DFT results

At the ωB97M-V//ωB97X-D3(BJ) level, gaseous ZrCl4(NHMe2) (name: tetrachloro(dimethylamine)zirconium) shows a change in cation energy upon optimization from the neutral structure to loosely bound fragments of -1.86 eV and a ΔE_relax (anion, neutral geometry → anion geometry) of -0.46 eV.